r2SCAN run on a-Co₅₆B₂₇Fe₁₇ (remark: a learned potential made the glass) finished: dens. = 7.928 g cm⁻³, ⟨CN⟩ = 12.0, mean bond length ⟨d⟩ = 2.377 Å, ΔE_form = -0.0100 eV atom⁻¹
r²SCAN+rVV10 run on non-crystalline Te₄₃S₂₅Ge₂₀Ga₁₂ (remark: a learned potential made the glass) finished: dens. = 4.709 g cm⁻³, tensile modulus = 25.3 GPa, ⟨CN⟩ = 2.81, mean bond length ⟨d⟩ = 2.515 Å, ΔE_form = -0.191 eV atom⁻¹
r²SCAN+rVV10 run on non-crystalline Al₂O₃-B₂O₃ (31 mol% B₂O₃, balance Al₂O₃) (remark: a learned potential made the glass) finished: dens. = 2.862 g cm⁻³, tensile modulus = 124 GPa, average cation coordination = 4.20, mean bond length ⟨d⟩ = 1.719 Å, ΔE_form = -3.00 eV atom⁻¹
r²SCAN+rVV10 run on non-crystalline ZnO-SnO₂-In₂O₃ (32.5 mol% SnO₂ and 4.7 mol% In₂O₃, balance ZnO) (remark: a learned potential made the glass) finished: dens. = 6.185 g cm⁻³, tensile modulus = 108 GPa, average cation coordination = 4.91, mean bond length ⟨d⟩ = 2.039 Å, ΔE_form = -1.66 eV atom⁻¹
a learned potential run on amorphous Ge35Ga15Si10S40 finished: dens. = 3.580 g cm⁻³, atomic number density = 41.86 atoms/nm³, ⟨r⟩ = 3.302
r²SCAN+rVV10 run on non-crystalline Se₇₅Te₁₆Sb₉ (remark: a learned potential made the glass) finished: dens. = 4.781 g cm⁻³, tensile modulus = 15.7 GPa, mean bond length ⟨d⟩ = 2.521 Å, ΔE_form = 0.0451 eV atom⁻¹
r²SCAN+rVV10 run on non-crystalline Sb₃₉S₃₄Se₂₇ (remark: a learned potential made the glass) finished: dens. = 4.633 g cm⁻³, tensile modulus = 22.3 GPa, mean bond length ⟨d⟩ = 2.563 Å, ΔE_form = -0.193 eV atom⁻¹
r²SCAN+rVV10 run on amorphous Sb40Se48Te12 (remark: a learned potential made the glass) finished: dens. = 5.347 g cm⁻³, tensile modulus = 19.5 GPa, ⟨CN⟩ = 2.61, mean bond length ⟨d⟩ = 2.704 Å, ΔE_form = -0.157 eV atom⁻¹
r2SCAN run on amorphous W71Ti16B13 (remark: a learned potential made the glass) finished: dens. = 15.30 g cm⁻³, ⟨CN⟩ = 12.4, mean bond length ⟨d⟩ = 2.798 Å, ΔE_form = 0.183 eV atom⁻¹
r²SCAN+rVV10 run on non-crystalline Ga₂O₃-ZnO-WO₃-In₂O₃ (molar ratio 24:44.2:26:5.8) (remark: a learned potential made the glass) finished: dens. = 5.811 g cm⁻³, tensile modulus = 71.7 GPa, average cation coordination = 4.58, mean bond length ⟨d⟩ = 1.924 Å, ΔE_form = -1.93 eV atom⁻¹
r2SCAN run on a-Fe₈₂P₁₀Co₈ (remark: a learned potential made the glass) finished: dens. = 7.440 g cm⁻³, ⟨CN⟩ = 12.6, mean bond length ⟨d⟩ = 2.578 Å, ΔE_form = 0.000378 eV atom⁻¹
r2SCAN run on amorphous Fe73Co16B11 (remark: a learned potential made the glass) finished: dens. = 7.658 g cm⁻³, ⟨CN⟩ = 12.4, mean bond length ⟨d⟩ = 2.521 Å, ΔE_form = 0.0620 eV atom⁻¹